First-principles data

DFT (r2SCAN) predicts that Te replacing Sb (next to 3 Al and 1 In) in monoclinic ordered In0.25Ga0.25Al0.5Sb in Cm, monoclinic (6.25% Te doping) has a cell length a of 14.79 Å, a cell length b of 4.427 Å, a c-axis length of 7.693 Å, an average bond length at the dopant site (4 nearest neighbors) of 2.838 Å and a relative change in volume per atom of 1.066 %. DFT (LDA) predicts that the (100) surface plane of orthorhombic FeCoNi in Imm2, orthorhombic (t_film = 3.6 Å) has a surface energy σ of 3.00 J m-2.